step in which adsorbed Al(CH3)2 and adsorbed RhCl(CO)2 react to give adsorbed Al(CH3)2Cl and adsorbed Rh(CO)2 on Al/Rh-terminated RhAl(110)
functional: harmonic transition-state theory on r2SCAN+rVV10//rev-vdW-DF2
remark: the same calculation in rev-vdW-DF2 missed its lab check on barriers
log10 k_fwd (s⁻¹ per site, unit coverages) at 200 °C: 9.8
log10 k_fwd (s⁻¹ per site, unit coverages) at 300 °C: 10.6
log10 k_fwd (s⁻¹ per site, unit coverages) at 400 °C: 11.2
base-10 logarithm of the per-site reverse rate constant in s⁻¹ at 300 °C and unit coverages: 4.3

clean (0001) surface of cobalt, reaction Hf(NMe2)4 → Hf(NMe2)3* + NMe2* (Hf(NMe2)4 = tetrakis(dimethylamido)hafnium) at a full inhibitor layer of bis(dimethylamino)dimethylsilane (bound by SiMe2(NMe2)2 → SiC6H17N2* + ½ H2; 0.7 per nm²), 1.47 nm² supercell, gas pressure 10 Pa
functional: transition-state theory on optB88-vdW//r2SCAN+rVV10
remark: not checked against measurements; an unconfirmed saddle; the inhibitors move aside, over an unknown barrier; the product can fall back, so it assumes a further step that takes 1 s; with estimated vibrations
base-10 logarithm of the per-site net rate in s⁻¹ at 150 °C, assuming no competing reactions: 3.3
base-10 logarithm of the per-site net rate in s⁻¹ at 250 °C, assuming no competing reactions: 1.8
base-10 logarithm of the per-site net rate in s⁻¹ at 350 °C, assuming no competing reactions: -1.3